Calculated properties

KSr2IO6 (P21/c) by r²SCAN -> mean Bader charge on potassium atoms 0.84 e, mean Bader charge on strontium atoms 1.65 e, mean Bader charge on iodine atoms 3.63 e, mean Bader charge on oxygen atoms -1.30 e
Cr2UVO8 (Cmmm) by r2SCAN+U -> E_form -2.64 eV atom⁻¹